DFT results

crystal & case & functional & remark & maximum Hirshfeld spin on an individual carbonyl ligand & Hirshfeld spin population on the phosphorus trifluoride ligand \\
\hline
gaseous Cr(CO)4(PF3)⁺ & doublet, cation of: tetracarbonyl(trifluorophosphine)chromium & ωB97X-D3(BJ) & a ground state's spin is unsure & 0.05 & 0.01 \\